Calculated properties

formula, system, theory, remark, result
β-Si3N4(0001) with 6.0 NH2 and 6.0 NH per nm², "band of the bend of NH bonded to two Si (2 modes per cell) at the reacting site before the step N-H* + SiH2I2 → N-SiH2I* + HI, 1.5 nm² cell", PBEsol, "not checked against measurements; rough, from few k-points", "integrated IR absorption intensity per cell, summed over both in-plane polarisations 400 km/mol"
"Si(100)-(2×1), with one H on each dimer atom", "band of the antisymmetric C-H stretch of CH2 bonded to C and Si (mixed with the antisymmetric C-H stretch of CH2 bonded to two C; one mode per cell) at the reacting site after the step Si-H* + Si(nPr)Cl3 → Si-Si(nPr)Cl2* + HCl, 1.2 nm² cell", r2SCAN+rVV10, "not checked against measurements; this method's intensities are noisy on Si and Ge, and weak ones by twofold or more; the product may have lower forms", "infrared intensity I⊥ (per cell, field perpendicular to the surface plane) 1.2 km/mol"
α-cristobalite SiO2(101) with a single-silanol density of 4.9 nm⁻², "band of the O-H stretch of hydrogen-bonded OH bonded to Si (one mode per cell) at the reacting site after the step O-HfCl3* + N2H4 → O-HfCl2(NHNH2)* + HCl (earlier: HfCl4 binds at O-H and loses Cl as HCl), cell area 1.6 nm²", rev-vdW-DF2, not checked against measurements; the product may have lower forms, "infrared intensity I⊥ (per cell, field perpendicular to the surface plane) 240 km/mol"
"hydroxylated monoclinic HfO2(-111), with 2.3 terminal OH and 2.3 bridging OH per nm²", "band of the twist of CH2 bonded to C and S (mixed with the rock of CH3 bonded to C; wag of CH2 bonded to C and S; one mode per cell) at the reacting site after the step OH* + EtSH → SEt* + H2O, 1.3 nm² cell", PBEsol, not checked against measurements; the product may have lower forms, "infrared intensity I⊥ (per cell, field perpendicular to the surface plane) 0.8 km/mol"
hydroxylated wurtzite ZnO(0001) (5.6 bridging OH/nm²), "band of the bend of OH bonded to three Zn (the higher in wavenumber of 2 such; one mode per cell) at the reacting site after the step O-H* + SiMe3(NMe2) → O-SiMe3* + HNMe2, cell area 1.1 nm²", rev-vdW-DF2, not checked against measurements; the slab has an unscreened polarization field; the product may have lower forms, "infrared intensity I⊥ (per cell, field perpendicular to the surface plane) 0.2 km/mol"
clean Ru(0001), "band of the O-C stretch of CH3 bonded to O (mixed with the skeletal bend at Ru bonded to O and 9 Ru; one mode per cell) at the reacting site before the step OMe* + H* → MeOH (earlier: MeOH dissociates at a bond to H), cell area 1.0 nm²", r2SCAN+rVV10, not checked against measurements, "infrared intensity I⊥ (per cell, field perpendicular to the surface plane) 58 km/mol"
hydroxyl-terminated α-Al2O3(0001) (15.3 μ-OH/nm²), "band of the bend of CH bonded to two C and Hf (the 8th highest in wavenumber of 8 such; one mode per cell) at the reacting site after the step O-H* + Hf(MeCp)2Me(OMe) → O-Hf(MeCp)2(OMe)* + CH4, cell area 1.4 nm²", PBEsol, not checked against measurements; the product may have lower forms, "infrared intensity I⊥ (per cell, field perpendicular to the surface plane) 11 km/mol"
AlN(10-10) surface with each top-layer Al capped by one NH2 and each top-layer N by one H, "band of the wag of NH2 bonded to Al (mixed with the torsion of NH2 bonded to Al; 5 modes per cell) at the reacting site before the step N-H* + MoO2Cl2 → N-MoO2Cl* + HCl, cell area 0.9 nm²", r2SCAN+rVV10, "not checked against measurements; less sure, as it couples to atoms that were held", "infrared intensity I⊥ (per cell, field perpendicular to the surface plane) 1.9 km/mol"